Nb4AlSn [No. 97]
functional: MACE-MPA-0 (machine-learned potential)
frequency of the lowest Γ-point optical mode (negative values denote imaginary frequencies): 46.89 cm^-1

InAlSe2 [No. 123]
functional: DFT (PBEsol)
frequency of the lowest Γ-point optical mode (negative values denote imaginary frequencies): 50.78 cm^-1

Sb2Se [No. 12]
functional: MACE-MPA-0 (machine-learned potential)
remark: doubtful: it relaxed to a cell whose proportions differ from the given one's by over 8%
frequency of the lowest Γ-point optical mode (negative values denote imaginary frequencies): 19.76 cm^-1

willemite-type Zn2GeO4
functional: DFT (PBEsol)
frequency of the lowest Γ-point optical mode (negative values denote imaginary frequencies): 62.01 cm^-1